We ran r2SCAN+rVV10 on Ni6SbTe2 (I-4m2) and found that its shear modulus is 30 GPa and its Young's modulus is 83 GPa.

When InSb2Te4 (R-3m) is calculated with r2SCAN+rVV10, the width of the hyperbolic range of photon energy is 0.00 eV, the chroma C* is 7, the lightness L* is 83, the redness a* is 0.00, the yellowness b* is -7 and the least plasma energy over polarisations is 2.83 eV.

When Ca4CdSe5 (R3m) (temperature: 300) is calculated with Boltzmann equation in PET-MAD, on a structure that the potential relaxed and DFT didn't, the share of the lattice thermal conductivity that is tunnelling between modes at 300 K by the Boltzmann equation in a learned potential is 3.60 %, the share of the heat-carrying phonons' scattering that is by four-phonon collisions at 300 K by the Boltzmann equation in a learned potential is 15.9 %, the free path beyond which half of the heat is carried at 300 K by the Boltzmann equation in a learned potential is 20.8 nm, the lattice thermal conductivity along a at 300 K by the Boltzmann equation in a learned potential is 4.35 W/(m K), the lattice thermal conductivity along b at 300 K by the Boltzmann equation in a learned potential is 4.35 W/(m K) and the lattice thermal conductivity along c at 300 K by the Boltzmann equation in a learned potential is 2.14 W/(m K).

We ran r2SCAN+rVV10 on Li3Cd8 (R-3m) and found that its net moment is 0.0 μB/atom.

We ran DFT (r2SCAN) on TlNb6Se8 (P-3) and found that its plasma energy in r2SCAN is 2.22 eV, its resistivity at 300 K of a square wire 8 nm wide in r2SCAN is 95.2 μΩ cm, its phonon-limited resistivity at 77 K by Ziman's formula in r2SCAN is 56.82 μΩ cm, its Drude lifetime of the electrons at 300 K is 3.7 fs, its rise of the phonon-limited resistivity with temperature at 300 K in r2SCAN is 0.345 % per K and its ratio of the highest to the lowest resistivity by direction in r2SCAN is 63.97.

We ran DFT (r2SCAN) on the (331) surface plane of Fe7Ge (Fm-3m) and found that its surface energy is 2.2 J/m2.

We ran perturbation theory (r2SCAN) on BaCuScS3 (Cmcm) and found that its electronic permittivity, as AMSET was given it is 6.9.

When ilmenite silver bismuthate is calculated with r2SCANh, the calculated band gap is 0.0 eV. Experiment gives AgBiO3 (R-3) an optical gap of 0.8 eV (diffuse reflectance).